crystal	case	theory	remark	E_vac(after adsorption) − E_vac(before adsorption) [eV]
acetic acid adsorbed on bare Si(111), with adatoms and rest atoms (2×2)	coverage 0.65 per nm², intact	r2SCAN+rVV10	at best metastable, as a reacted form is lower in r2SCAN+rVV10; a bond of the surface opens	-0.34
Si2H6 on GaN(0001) with the top Ga atoms 75% OH- and 25% H2O-covered	coverage 0.95 per nm², intact	r2SCAN+rVV10	the slab has an unscreened polarization field; the surface is metastable, as it has a lower form	0.05